crystal  symmetry  case  theory  remark  result
adsorbate-free Si(100) with buckled Si-Si dimers in a p(2×2) arrangement  -  Cl atom (bonded to Hf, and to Si of the surface; one of 2 alike) of intact adsorbed HfCl4, surface coverage 0.85 nm⁻²  r2SCAN on r2SCAN+rVV10 geometries  at best metastable, as a reacted form is lower  Bader charge of Cl (ground state) -0.70 e; Bader charge of Cl (with the core hole, counting its charge) -0.04 e; adsorbate's gain of Bader electrons with the core hole (which overstates the charge transfer) 0.26
the reaction Cu(acac)* → Cu(CH3C(O)CHC(CH2)O)* + H* on Cu(111)  -  acac: acetylacetonate  r2SCAN+rVV10//rev-vdW-DF2  this method puts whole depositions too far uphill  reaction energy (each species adsorbed separately) 0.30 eV
isolated C⁰–Si⁰ atom pair  -  most stable electronic state found, E = 0 for the dissociated atoms  scalar-relativistic r2SCAN  not checked against measurements  interaction energy (0.3 Å apart) 917.9 eV; interaction energy (0.35 Å apart) 639.5 eV; interaction energy (0.4 Å apart) 453.9 eV; interaction energy (0.45 Å apart) 328.3 eV; interaction energy (0.5 Å apart) 242.1 eV; interaction energy (0.6 Å apart) 139.5 eV
the aqueous cleavage of the Sn-O bond of Sn(OH)3-OSn(OH)3 (a cluster model of SnO2) by F⁻  -  2 further explicit waters, etchant at 1 mol/L, a path on which the metal first binds the new group  r2SCAN-D4/SMD//B3LYP-D4  this method missed its lab check; the metal has fewer neighbors than in many solids, so may react far more easily than its film; the metal may hold too few waters; ωB97M-V's barriers on metals are below measured ones; forms with a further bridge, which can be much lower, were left out  Gibbs energy barrier at 25 °C (largest rise from the reactants or any minimum reached first) 44.4 kJ/mol; log10 of the Eyring rate per bond in s⁻¹ (25 °C, 1 mol/L of etchant) 5.0
O-vacancy defect close to the Al$_{2}$O$_{3}$-on-InP(001) interface (InP termination: In)  -  0.1 Å into the amorphous Al2O3 from interface 1, the upper cation-terminated (001) face of InP against Al2O3, total charge +1, reaction: H in the O vacancy → the vacancy + H on a nearby anion  r2SCAN + harmonic transition-state theory  one path at one site in one model; only H's modes are counted; no tunnelling; not checked against measurements  kinetic isotope effect on the forward rate, hydrogen over deuterium (at 125 °C) 2.1; kinetic isotope effect on the forward rate, hydrogen over deuterium (at 400 °C) 1.7
a single Ru adatom at a close-packed step of Ta(110)  -  -  PBEsol  the same calculation in r2SCAN+rVV10 missed its lab check on barriers  hopping barrier on the upper terrace 0.636 eV; hopping barrier along the step's foot 0.569 eV; barrier for descending the step by a hop, from its upper edge 1.856 eV; Ehrlich-Schwoebel barrier by a hop (descent saddle less terrace saddle) 1.165 eV; barrier for descending the step by exchange, from its upper edge 0.710 eV; Ehrlich-Schwoebel barrier by exchange (descent saddle less terrace saddle) 0.019 eV
rutile titania  -  $\mathrm{Cl_{O}}$  HSE06  the host's gap is unsure; this method missed its lab check  transition level above valence band (+1/0) 3.22 eV; transition level below conduction band (+1/0) 0.19 eV
perovskite SrTiO3 with 2 Ta for Ti and 1 Sr vacancy in 4 formula units  -  lowest arrangement found, stress-free, space group C2, pseudocubic axes a ≤ b ≤ c  LDA  the same calculation in PBEsol on the r2SCAN+rVV10 structure missed its lab check  optical permittivity along a 5.84; optical permittivity along b 5.83; optical permittivity along c 5.82
bcc Mo(211) roughened by a compact island of about half a monolayer of its own atoms  -  146 Å² surface cell  r²SCAN  not checked against measurements  fraction of reflected electrons that keep their in-plane wavevector 0.37; fraction of electrons reflected into another band 0.43
elementary step CHCHCHCO* + * → CCHCHCO* + H* on Rh(111)  -  -  rev-vdW-DF2  -  C-H distance in the transition state (breaking bond) 1.56 Å; magnitude of the transition state's imaginary frequency (rigid slab) 770 cm-1; net Bader charge on the adsorbate in the transition state -0.64 e; zero-point correction to the forward barrier -0.11 eV
gaseous Re(O)H  -  name: hydridooxorhenium  CCSD(T)//ωB97X-D3(BJ)  not checked against measurements; a ground state's spin is unsure  vertical ionization energy 8.78 eV; adiabatic ionization energy 8.49 eV; vertical electron affinity 1.13 eV; adiabatic electron affinity 1.30 eV
H atom loss from gaseous CF$_{3}$CF$_{2}$CH$_{3}$ to form CF$_{3}$CF$_{2}$CH$_{2}$  -  parent molecule: 1,1,1,2,2-pentafluoropropane  PBE0-D3(BJ)//ωB97X-D3(BJ)  not checked against measurements  bond dissociation energy at 0 K 4.32 eV
SiH$_{4}$ on O-precovered W(110) (half monolayer, threefold hollows, 2×1 periodicity)  -  molecular adsorbate, areal density 0.88 nm⁻²  vdW-DF2  not checked against measurements; at best metastable, as a reacted form is lower in r2SCAN+rVV10  adsorption energy (negative if bound) -0.23 eV
gaseous CH3CHFCH3⁺  -  doublet, cation of: 2-fluoropropane  ωB97X-D3(BJ)  -  Hirshfeld spin population on the CH group 0.29; Hirshfeld spin population on the F atom 0.13
ionization equilibrium [Ru(SO$_{4}$)(H$_{2}$O)$_{5}$]⁺ ⇌ H⁺ + [Ru(SO$_{4}$)(OH)(H$_{2}$O)$_{4}$] in aqueous media  -  ligand, in any protonation state: sulfate  r2SCAN-D4/SMD//B3LYP-D4 with no outer waters and a literature proton hydration energy  the same calculation in ωB97M-V/SMD missed its lab check; the method's mean absolute error on like measurements is 4.0 log units  pKa at 25 °C -0.8
SF$_{6}$ adsorbed on the clean InP(110) surface  -  molecular adsorbate, areal density 0.68 nm⁻²  r2SCAN+rVV10  at best metastable, as a reacted form is lower in r2SCAN+rVV10  shortest nonbonded distance from adsorbate F to surface In 2.78 Å; largest change in S-F bond length on adsorption 0.026 Å
the gas-phase reaction [Ti(OH)4]2 → 2 Ti(OH)4  -  -  PBE0-D3(BJ)  not checked against measurements  dissociation enthalpy at 298 K 76.6 kJ/mol; reaction entropy at 298 K and 1 bar 187 J/(mol K)
w-AlN(0001) capacitor (Pd(111) electrodes, shorted, V = 0)  -  8 cation layers thick, fcc Pd strained to match the film, abrupt interfaces, single domain  spin-polarized r2SCAN+rVV10 on geometries relaxed without spin  the same calculation in r2SCAN+rVV10 missed its lab check; includes any change in the interface's bonding  change in the electron barrier on polarization switching (pointing away from the electrode minus toward it) 0.38 eV
hydroxylated In$_{2}$O$_{3}$ (bixbyite) (111), 3.4 bridging OH/nm^2  -  reaction O-ZnEt* + H2O → O-Zn(OH)* + C2H6 (co-reactant's ligand exchange; following O-H* + ZnEt2 → O-ZnEt* + C2H6; the grafted Zn is bonded to one O and one OH of the surface), 1.78 nm² supercell  r2SCAN+rVV10  -  Bader charge of the reacting Zn atom at the transition state 1.21 e; Bader charge of the reacting C atom at the transition state -0.36 e; Bader charge of the reacting O atom at the transition state -1.21 e; Bader charge of the reacting H atom at the transition state 0.39 e
α-cristobalite SiO2(101) with 4.9 single silanols per nm²  -  etch step (*CH2)(*O)2SiF + CH3F(g) → (*O)2SiF2 + *CH2(CH3) (CH3F breaking the Si-C back bond; CH2 in place of one of the site's O neighbours), 1.63 nm² cell  rev-vdW-DF2//r2SCAN+rVV10  not checked against measurements; the product probably lies well above its usual form  reaction energy (from the separated reactants to the product) -0.77 eV
CH$_{2}$C(O)CHCC(ads) on CoSi$_{2}$(111) with Si termination  -  -  optB88-vdW//rev-vdW-DF2  the same calculation in rev-vdW-DF2 missed its lab check  formation energy (against CH4(g), H2O(g) and H2(g)) 6.46 eV
bare Ru(0001)  -  ordered monolayer of the phosphonic acid C12H11O3P (R-PO(OH)2 → RPO3H* + ½ H2, R = biphenyl-4-yl), 3.97 molecules per nm², 2 per cell  r2SCAN+rVV10 on rev-vdW-DF2 geometries  not checked against measurements  reaction energy per molecule (from the uncoated surface and the gas, negative if favourable) -3.00 eV; work function of the uncoated surface 5.17 eV
indium zinc oxide (amorphous, 1 In per 3 Zn)  -  In atom (bonded to 5 O; 2.09 Å from the defect) at an O vacancy holding one H (charge +1; as H on metal; the missing O was bonded to 1 In and 3 Zn; nearest metals Zn at 1.7 Å, In at 2.1 Å, Zn at 2.2 Å, Zn at 2.5 Å and Zn at 3.1 Å)  HSE06 on r2SCAN geometries  such values missed their lab check, which had only other elements; a learned potential made the glass  quadrupole coupling C_Q of ¹¹⁵In 118 MHz
gas-phase reaction SiHMe3 + NH3 → SiHMe2(NH2) + CH4  -  -  r2SCAN-D4//PBE0-D3(BJ)  not checked against measurements; the barrier from the reactants' complex may be much higher  activation enthalpy at 298 K (one step, from separated reactants) 196.0 kJ/mol
the aqueous conversion of [VO(O2)(OH)(H2O)3] (distorted pentagonal bipyramidal, singlet, ligand bound by 2 O) to [VO(HO2)(OH)2] (tetrahedral, singlet, ligand bound by 1 O, protonated at O)  -  balanced by liquid water; ligand, in any protonation state: peroxide  LC-ωPBE-D3(BJ)/SMD//B3LYP-D4 with no outer waters  not checked against measurements  standard Gibbs energy change at 25 °C -33.6 kJ/mol
isolated Sr⁰–Lu⁰ atom pair  -  spin-polarized (unrestricted), lowest state found  scalar-relativistic r2SCAN  -  expectation value of S² (0.35 Å apart) 0.76; expectation value of S² (0.4 Å apart) 0.76; expectation value of S² (0.45 Å apart) 3.75; expectation value of S² (0.5 Å apart) 3.75; expectation value of S² (0.6 Å apart) 3.75; expectation value of S² (0.7 Å apart) 3.76
substitution of C$_{2}$F$_{3}$O$_{2}$⁻ for H$_{2}$O in aqueous [Al(H$_{2}$O)$_{6}$]³⁺ to form [Al(C$_{2}$F$_{3}$O$_{2}$)(H$_{2}$O)$_{5}$]²⁺  -  ligand, in any protonation state: trifluoroacetate  ωB97M-V/SMD//B3LYP-D4 with 12 explicit outer waters plus a DLPNO-CCSD(T) correction found without them  the same calculation in ωB97M-V/SMD missed its lab check; the method's mean absolute error on like measurements is 2.3 log units  log10 of the binding constant at 25 °C 2.3
amorphous InGaZnO$_{4}$  -  O atom (neighbours Ga at 1.90 Å (which has 4 O), Zn at 1.92 Å (4 O), Zn at 1.96 Å (4 O), In at 2.62 Å (5 O); 2.5 Å from the defect) at interstitial H (charge -1; as H on metal; nearest metals Zn at 1.7 Å, Ga at 1.7 Å, Zn at 2.7 Å, Ga at 3.2 Å and Ga at 3.2 Å)  HSE06 on r2SCAN geometries  such values missed their lab check; a learned potential made the glass; usually not the lowest form at this charge; the sign means little, as η is near 1  quadrupole coupling C_Q of ¹⁷O -2.77 MHz; field-gradient asymmetry η 0.99
AlN(0001) with 0.75 ML NH$_{2}$ + 0.25 ML NH$_{3}$ on the surface Al atoms  -  tetrakis(dimethylamido)hafnium adsorbed, surface cell area 1.00 nm², p = 10 Pa  transition-state theory on ωB97M-V//r2SCAN+rVV10  not checked against measurements; the polar slab has an unscreened field  log10 of the equilibrium fractional coverage by the intact molecule, ignoring reactions (250 °C) -8.3
4H-silicon carbide  P6$_{3}$mc  $\mathrm{Cu_{Si}}$, 4H polytype, charge +1, spin 1, on the hexagonal site of Si, about C1 symmetry, nucleus: Si with 4 C at 1.87 to 1.89 Å, 1.87 Å from the atom with the most spin  PBEsol on HSE06 geometries  -  net spin on the atom (in its Voronoi cell) 0.011 electrons
the aqueous conversion of [Pb(NH3)(H2O)5]²⁺ (distorted pentagonal pyramidal, singlet) to [Pb(NH3)(H2O)3]²⁺ (seesaw, singlet)  -  balanced by liquid water  PBE0-D3(BJ)/SMD//B3LYP-D4 with no outer waters  not checked against measurements  standard Gibbs energy change at 25 °C -9.8 kJ/mol
clean (110)-oriented RuAl surface  -  N atom (bonded to 3 C, and to Ru of the surface) of intact adsorbed NMe3, surface coverage 1.00 nm⁻²  PBEsol ΔSCF on r2SCAN+rVV10 geometries  its lab check passed, but had no case like this  core-level N 1s binding energy (from the Fermi level, calibrated to one measured line) 400.29 eV